First-principles data

We ran r²SCAN+rVV10 on V₃MgO₆ (R3) and found that its density is 4.62 g/cm3 and its DOS at the Fermi level is 0.199 per eV per atom. We ran DFT-PBE on ZrMg₈Ce (P6̄m2) and found that its density is 3.04 g/cm3, its E_compound − E_competing phases is 32 meV atom⁻¹, its cohesive energy is 2.24 eV/atom and its DOS at the Fermi level is 0.72 per eV per atom.